{"compound": "AgHP2O6", "space_group": "C2/c, #15", "method": "r2SCAN+rVV10", "calculated band gap [eV]": 2.73}
{"compound": "NbGdSr2O6", "space_group": "P21/c, #14", "method": "hybrid DFT (HSE06)", "calculated band gap [eV]": 4.72}